| Compound | Space group | Case | Theory | Magnetic moment [μB/atom] |
|---|---|---|---|---|
| FeCoNi2B4 | Pmm2 | +4.5% shear strain between [100] and [010] | rSCAN | 0.2 |
| Au14BiEu3 | No. 156 | - | PBE+U | 1.2 |
| VSe2 | - | sheet | DFT-PBE | 0.3 |
| CoMo | No. 221 | at the lattice parameters of WMo | DFT-PBE | 1.2 |